DFT results

With HSE06, we obtain for Sr2Ca2Sn3PbTe8 (space group C2/m) an energy of mixing from SrCaSn2Te4 and SrCaPb2Te4 in the P2/m structure of -0.958 meV/atom.